Calculated properties

We ran GGA-PBEsol on a neutral carbon-site vacancy in Mo5Ge3C [P63/mcm] (relative to the pure elements, supercell of 36 atoms) and found that its E_f is 0.6 eV.
We ran HSE on a neutral B interstitial in Ba3Sr3AgZn2 [P31m] (27-atom cell, from the pure elements) (remark: doubtful: it includes the strain energy of another functional's geometry) and found that its E_f is 1.2 eV.
When a neutral arsenic-site vacancy (5-fold site) in Ca2Cu4GeAs3 [P-4m2] (relative to the pure elements, supercell of 30 atoms) is calculated with SCAN+rVV10 (remark: doubtful: it includes the strain energy of another functional's geometry), the E_f is 3.0 eV.
When a neutral carbon interstitial in ZrNiSi [Imm2] (relative to the pure elements, supercell of 24 atoms) is calculated with GGA-PBEsol, the E_f is 0.6 eV.
When a neutral molybdenum antisite on the tantalum site (site 2 of 2) in a sheet of Ta2Mo3S10 (relative to the pure elements, supercell of 30 atoms) is calculated with MACE-MPA-0 (machine-learned potential), the E_f is 0.6 eV.
When a neutral Zn vacancy (site 1 of 3) in CdHg2Zn3Te6 [Cm] (36-atom cell, from the pure elements) is calculated with HSE (remark: doubtful: it includes the strain energy of another functional's geometry), the E_f is 3.1 eV.
We ran r2SCAN+D3(BJ)-ATM on a neutral Ta-on-Ru antisite in Ta2RuAl3 [P63/mmc] (36-atom cell, from the pure elements) and found that its E_f is 2.1 eV.
We ran HSE on a neutral Te vacancy in ZnTe2V2O10 [P-1] (30-atom cell, from the pure elements) (remark: doubtful: it includes the strain energy of another functional's geometry) and found that its E_f is 6.0 eV.
When a neutral ruthenium antisite on the indium site in RuIn2 [P4/mmm] (24-atom supercell, In-rich conditions) is calculated with MS-PBEl (remark: doubtful: it includes the strain energy of another functional's geometry), the E_f is 2.4 eV.
When a neutral sulfur-site vacancy in Al2S3 [R-3] (70-atom supercell, Al-rich conditions) is calculated with AM05 (remark: doubtful: it includes the strain energy of another functional's geometry), the E_f is 2.1 eV.
When a neutral Pd vacancy (site 3 of 3) in Pd5CuSn2 [Pbam] (32-atom cell, from the pure elements) is calculated with HSE (remark: doubtful: it includes the strain energy of another functional's geometry), the E_f is 1.6 eV.
We ran r2SCAN+D3(BJ)-ATM on a neutral carbon interstitial in V5Al2C3 [R-3m] (relative to the pure elements, supercell of 40 atoms) and found that its E_f is 1.9 eV.
When a neutral boron-site vacancy in Co3BSn [Pm-3m] (relative to the pure elements, supercell of 35 atoms) is calculated with GGA-PBEsol (remark: doubtful: the cells may be in different spin or electronic states, so their differences needn't come from the stated change), the E_f is 0.6 eV.
We ran DFT-LDA on a neutral palladium-site vacancy in Pd2Au [I4/mmm] (27-atom supercell, Pd-rich conditions) (remark: doubtful: it includes the strain energy of another functional's geometry) and found that its E_f is 1.7 eV.
When a neutral scandium-site vacancy in C14 Laves phase ScTc2 (36-atom supercell, Sc-rich conditions) is calculated with vdW-DF3-opt1 (remark: doubtful: it includes the strain energy of another functional's geometry), the E_f is 4.5 eV.
When a neutral titanium antisite on the hafnium site in HfTiGe [P4/nmm] (relative to the pure elements, supercell of 24 atoms) is calculated with HSE (remark: doubtful: it includes the strain energy of another functional's geometry), the E_f is 0.5 eV.